First-principles data

The reaction O-H* + Ru(EtCp)2 → O-Ru(EtCp)* + EtCpH (Ru(EtCp)2 = bis(ethylcyclopentadienyl)ruthenium) at a full inhibitor layer of butyltrihydroxysilane (bound by Si(nBu)(OH)3 → SiC4H11O3* + H*; 2.8 per nm²), less one molecule per cell, on methyl-terminated amorphous SiO₂ with residual OH (2.8 Si-CH₃ and 1.4 OH per nm²), a model of SiOCH (lateral cell area: 1.45 nm²) was studied in r2SCAN+rVV10 (remark: not checked against measurements; one patch of a glass that a learned potential made; the slab may have a lower form), where its energy of the transition state with respect to the separated reactants equals 1.85 eV, its ETS − EIS, with the adsorbed state as initial state (IS) equals 2.75 eV, its ETS(inhibited) − ETS(uninhibited), each at its best site equals 0.67 eV, its energy of the adsorbed products relative to the separated reactants equals 0.98 eV and its overall energy change of reaction from isolated reactants to isolated products equals 2.06 eV.